low-cristobalite SiO2(101) (single-silanol coverage: 4.9 nm⁻²), band of the O-H stretch of weakly hydrogen-bonded OH bonded to Hf (one mode per cell) at the reacting site after the step O-Hf(C5H5)(NMe2)(OH)* + H2O → O-Hf(C5H5)(OH)2* + HNMe2 (earlier: HfCp(NMe2)3 binds at O-H and loses NMe2 as HNMe2, then H2O replaces the grafted group's NMe2 with OH, releasing HNMe2), cell area 1.6 nm² | r²SCAN+rVV10 (remark: such values missed their lab check in r2SCAN+rVV10; the product may have lower forms; rough for a hydrogen-bonded group) | anharmonic wavenumber ν̃_anh (Morse approximation) 3514 cm⁻¹